When W₂BiTlO₈ (C2/c) is calculated with r2SCAN+rVV10, the energy of formation is -2.05 eV/atom. We ran r²SCAN on Be₂MnB₂ (C2/m) and found that its energy of formation is 0.00 eV/atom. When VLiO₃ (R3c) is calculated with HSEsol, the energy of formation is -2.42 eV/atom. We ran r²SCAN on Ni5Cu2Be5Zn2 (P4mm) and found that its energy of formation is -0.35 eV/atom. We ran r²SCAN on Nb₄Ta₉O₁₀ (P4/mmm) and found that its energy of formation is -1.87 eV/atom. When BeP₂ (P4₁2₁2) is calculated with HSE, the energy of formation is -0.39 eV/atom. We ran r²SCAN on PbBrCl (Pnma) and found that its energy of formation is -1.24 eV/atom. When GaTeBr (Pnma) is calculated with HSE06+D3, the energy of formation is -0.65 eV/atom. When Fe₅Te₄ (P4mm) is calculated with r²SCAN, the energy of formation is -0.09 eV/atom. We ran r²SCAN on tetragonal Ta (P4₂/mnm) and found that its energy of formation is -0.01 eV/atom. We ran HSE on LiAlGe2P4 (I-4) and found that its energy of formation is -0.35 eV/atom. When Ba₂RuC₁₈H₁₈Cl₆ (P3̄) is calculated with r2SCAN+rVV10, the energy of formation is -0.50 eV/atom.